DFT results

HISS gives a (1 0 1)-oriented surface of Y2Sc4Sn3O2 in I4/mmm, #139 (4.3 Å film) a vacuum work function of 2.96 eV.